Simulation summary

compound  space group  theory  result
orthorhombic LaPO₄  Cmcm, orthorhombic  r2SCAN  C11 187 GPa; C12 64.2 GPa; C13 25.6 GPa; C22 231 GPa; C23 63.0 GPa; C33 230 GPa
hexagonal Sc₃CoRu₂Sn₃  P6̄2m, hexagonal  r2SCAN  C11 206 GPa; C12 121 GPa; C13 87.7 GPa; C33 166 GPa; C44 66.2 GPa
hexagonal ErCuGe  P6₃mc, hexagonal  r2SCAN  C11 208 GPa; C12 70.4 GPa; C13 68.6 GPa; C33 113 GPa; C44 79.6 GPa
orthorhombic SrCaCuGa  Amm2, orthorhombic  r2SCAN  C44 25.3 GPa; C55 12.5 GPa; C66 12.7 GPa